Computed values

1. nitrogen vacancy with an added hydrogen atom near the interface of Si3N4 deposited on the polar faces of Al0.25Ga0.75N, 1.4 Å into the Al0.25Ga0.75N from interface 1, the metal face, (0001), of Al0.25Ga0.75N against Si3N4: DFT-r2SCAN (remark: one site in one model; shallow levels aren't counted; the passivant doesn't stay bonded at the defect; its depth differs with its charge) energetically favoured charge state with E_F at the top of the Al0.25Ga0.75N valence band 2 e, stable charge q at the Al0.25Ga0.75N conduction-band edge Fermi level position 0.00 e
2. Ga dangling bond (backed by three N) with the Ga replaced by Ge, near the interface of SiO2 on the polar faces of Al0.25Ga0.75N, 0.5 Å into the Al0.25Ga0.75N from interface 1, the metal face, (0001), of Al0.25Ga0.75N against SiO2: HISS (remark: one site in one model; shallow levels aren't counted; the defect moves or rebonds away from this site; includes a wider rearrangement of the stack; the carrier is trapped on other atoms nearby) energetically favoured charge state with E_F at the top of the Al0.25Ga0.75N valence band 2 e, stable charge q at the Al0.25Ga0.75N conduction-band edge Fermi level position -1 e